Compound, Case, Theory, Remark, Stable charge state at the Si VBM [e], Most stable charge state for a Fermi level at the Si conduction-band edge [e]
interstitially incorporated H close to where the SiO₂ film meets the Si(001) substrate in model 2, "d = 7.3 Å into Si from interface 1, 2-fold Si coordination for q = +1, 1-fold for q = -1", HISS, one site in one model; shallow levels aren't counted; its depth differs with its charge, 1, -1